Calculated properties

MnFe3N4 (P-43m) by MVS => magnetization M 0.4 μB per atom
Fe4Cd3Ge (P4/mmm, no. 123) by r2SCAN (remark: doubtful: it relaxed to a cell whose proportions differ from the given one's by over 8%) => magnetization M 1.4 μB per atom
La3MnSb5 (P6_3/mcm, no. 193), in the unit cell of La3TiSb5 by r2SCAN => magnetization M 0.4 μB per atom
MnFe3PtNi (Pmm2, no. 25), P = 2.5 GPa by GAM => magnetization M 2.2 μB per atom
MnBiAsO5 (P-1, no. 2) by HSE06 => magnetization M 0.0 μB per atom
MnVSe3 (P21/m), +2.25% biaxial strain in the (001) plane, other dimensions held by r2SCAN => magnetization M 0.0 μB per atom
Fe2Mn (Immm, no. 71) by v2-sregTM (remark: not the ground state; doubtful) => magnetization M 0.7 μB per atom
HfMn3Ga8 (P3m1, no. 156), P = 3 GPa by r2SCAN => magnetization M 0.9 μB per atom